r²SCAN+SOC predicts that Ba<sub>2</sub>InO<sub>4</sub> (I4/mmm, #139) has a density of states within about 0.2 eV of the Fermi energy of 1.005 states/eV per atom. DFT-PBEsol predicts that Sc4MoAl3 (I4/mmm) has a density of states within about 0.2 eV of the Fermi energy of 0.504 states/eV per atom, a Voigt–Reuss–Hill shear modulus of 53.61 GPa, an E<sub>VRH</sub> of 135.0 GPa, a single-crystal elastic constant C11 of 190.7 GPa, a single-crystal elastic constant C12 of 14.95 GPa and a single-crystal elastic constant C13 of 74.23 GPa. DFT (LDA) predicts that Ti<sub>2</sub>CuAl<sub>3</sub> (R-3m, #166) (+2.25% biaxial (11-20) strain at constant perpendicular cell length) has a density of states within about 0.2 eV of the Fermi energy of 1.044 states/eV per atom and a largest single-site spin moment (m<sub>max</sub>) of 0.000 μ_B. WC gives InGaAl2N3As (Pm) a density of states within about 0.2 eV of the Fermi energy of 0.127 states/eV per atom. hybrid DFT (HSE06) predicts that CoNi<sub>2</sub> (I4/mmm, #139) (+1% (001) biaxial strain) has a density of states within about 0.2 eV of the Fermi energy of 0.299 states/eV per atom, a degree of spin polarisation around E<sub>F</sub> of -34.53 % and a largest single-site spin moment (m<sub>max</sub>) of 2.076 μ_B. vdW-DF-cx gives SrCa<sub>2</sub>LaNi (P4/mmm, #123) (-2.25% biaxial (100) strain at constant perpendicular cell length) a density of states within about 0.2 eV of the Fermi energy of 0.767 states/eV per atom, an E(ε) − E(0) of 8.733 meV atom⁻¹ and an average in-plane stress (σ<sub>xx</sub> + σ<sub>yy</sub>)/2 (tensile > 0) of -1.874 GPa. DFT (r2SCAN) gives IrNi<sub>2</sub>Ag (R-3m, #166) a density of states within about 0.2 eV of the Fermi energy of 1.067 states/eV per atom and an average band velocity magnitude at E<sub>F</sub> of 2.973 10⁵ m/s. hybrid DFT (HSE06) predicts that Ba<sub>2</sub>Au<sub>3</sub>Ge (Pmm2, #25) has a density of states within about 0.2 eV of the Fermi energy of 0.348 states/eV per atom. AM05 predicts that NiAg (R-3m, #166) has a density of states within about 0.2 eV of the Fermi energy of 1.184 states/eV per atom, an average band velocity magnitude at E<sub>F</sub> of 2.514 10⁵ m/s, a degree of spin polarisation around E<sub>F</sub> of -68.19 % and a largest single-site spin moment (m<sub>max</sub>) of 0.528 μ_B. DFT (LDA) predicts that ReAgF6 (R-3) has a density of states within about 0.2 eV of the Fermi energy of 0.883 states/eV per atom, a degree of spin polarisation around E<sub>F</sub> of 100 % and a largest single-site spin moment (m<sub>max</sub>) of 1.560 μ_B. rev-vdW-DF2 predicts that fluorite-type PtSn<sub>2</sub> has a density of states within about 0.2 eV of the Fermi energy of 0.380 states/eV per atom and an average band velocity magnitude at E<sub>F</sub> of 8.674 10⁵ m/s. LDA (VWN) predicts that RhPdCuAl (F-43m) (at 12 GPa) has a density of states within about 0.2 eV of the Fermi energy of 0.267 states/eV per atom and an average band velocity magnitude at E<sub>F</sub> of 6.448 10⁵ m/s. DFT (r2SCAN) predicts that Mg2AuAg (I-4m2) has a density of states within about 0.2 eV of the Fermi energy of 0.194 states/eV per atom, an average band velocity magnitude at E<sub>F</sub> of 11.42 10⁵ m/s, a direction-averaged ω<sub>p</sub> of 6.548 eV, a free-carrier plasma energy in the ab plane of 7.156 eV, an ω<sub>p</sub> ∥ c of 5.121 eV and a ρ × λ (directional average) of 14.25 10⁻¹⁶ Ω m². DFT (r2SCAN) predicts that Ta2V3C2N3 (P3m1) has a density of states within about 0.2 eV of the Fermi energy of 0.545 states/eV per atom. r²SCAN-L gives TiHfCAs (P6<sub>3</sub>mc, #186) (in the TiNbCAs lattice) a density of states within about 0.2 eV of the Fermi energy of 0.583 states/eV per atom. hybrid DFT (HSE06) predicts that GePb<sub>2</sub>C<sub>2</sub>Sn (P3m1, #156) has a density of states within about 0.2 eV of the Fermi energy of 0.305 states/eV per atom.